Crystal	System	Method	Remark	O 1s chemical shift in binding energy, referenced to the average of all O sites in the defect-free film [eV]
amorphous InGaZnO4 (cooled at 3 K/ps)	O atom (of a hydroxyl; neighbours Zn at 2.02 Å (which has 4 O), In at 2.15 Å (6 O), In at 2.46 Å (6 O); H at 0.969 Å; 0.97 Å from the defect) at interstitial H (charge +1; as a hydroxyl; nearest metals Zn at 2.4 Å, In at 2.6 Å, In at 2.7 Å, In at 2.8 Å and In at 2.8 Å)	HSE06 ΔSCF on r2SCAN geometries	a learned potential made the glass; without the cell's charged background, about 0.2 eV higher per unit of positive charge	1.73